DFT results

According to RPBE//r2SCAN+rVV10, the etch step (*O)2SiF2 + ClF3(g) → (*O)SiF3 + *OClF2 (ClF3 breaking the Si-O back bond; once the site has reacted with 1 HF) on OH-functionalized amorphous SiO2 at 4.1 OH/nm² (central Si with r(Si–F) = 1.57, 1.58 Å and r(Si–O) = 1.60, 1.61 Å before reaction, scissile bond 1.61 Å, A_cell = 1.45 nm²) (remark: not checked against measurements; one patch of a glass that a learned potential made; one site of one small amorphous model; the surface is metastable, as it has a lower form) has a reactant adsorption energy (negative if bound) of 0.27 eV, a reaction energy from separated reactants to product of -0.18 eV and a ΔE_r for the best of the sites examined (separated reactants to product) of -0.19 eV.